Simulation summary

HSE06 run on Nb₂Y₂C₃ (space group C2/m), (001) surface plane, 10.9 Å thin film finished: work function Φ = 3.69 eV
HSE06 run on ScLa₂ (space group R32), (101̄0) surface plane, 3.6 Å thin film finished: work function Φ = 2.74 eV